First-principles data

Calculations on BaAg₂SnSe₂S₂ (C2, #5) with HSE06 hybrid DFT yield a theoretical smallest valence-to-conduction band separation at the same k-point of 1.50 eV, a theoretical E_g (with SOC) of 1.09 eV and a theoretical spin-orbit-corrected direct band-gap energy of 1.50 eV.

With r2SCAN meta-GGA, we obtain for AgReF₆ (R3̄, #148) a theoretical smallest valence-to-conduction band separation at the same k-point of 0.35 eV and a theoretical E_g (with SOC) of 0.22 eV.

With GW (G0W0@r2SCAN), we obtain for cadmium germanium diphosphide chalcopyrite a theoretical smallest valence-to-conduction band separation at the same k-point of 1.65 eV, a renormalisation factor Z at the valence-band maximum of 0.76, a quasiparticle residue at the bottom of the conduction band of 0.78, a theoretical E_g (with SOC) of 1.64 eV and a theoretical spin-orbit-corrected direct band-gap energy of 1.64 eV. As measured, CdGeP2 (I-42d) has a band gap of 1.8 eV and a band gap of 1.8 eV (0 K).

With HSE06 hybrid DFT, we obtain for Cu₂MgGeTe₄ (I4̄2m, #121) a theoretical smallest valence-to-conduction band separation at the same k-point of 0.95 eV, a theoretical E_g (with SOC) of 0.67 eV and a theoretical spin-orbit-corrected direct band-gap energy of 0.72 eV.

Calculations on Na₂CeUSe₄ (P2/m, #10) with r2SCAN+rVV10 yield a theoretical smallest valence-to-conduction band separation at the same k-point of 0.44 eV and a theoretical E_g (with SOC) of 0.30 eV.

With r2SCAN meta-GGA, we obtain for LaAg₂PuO₂Se₂ (P4mm, #99) a theoretical smallest valence-to-conduction band separation at the same k-point of 0.58 eV and a theoretical E_g (with SOC) of 0.34 eV.

Calculations on Rb₂K₂HgAs₂ (R3̄m, #166) with HSE06 hybrid DFT yield a theoretical smallest valence-to-conduction band separation at the same k-point of 1.48 eV, a theoretical E_g (with SOC) of 1.33 eV and a theoretical spin-orbit-corrected direct band-gap energy of 1.41 eV.

With HSE06 hybrid DFT, we obtain for Ca₅As₈ (C2/m, #12) a theoretical smallest valence-to-conduction band separation at the same k-point of 1.43 eV and a theoretical E_g (with SOC) of 1.13 eV.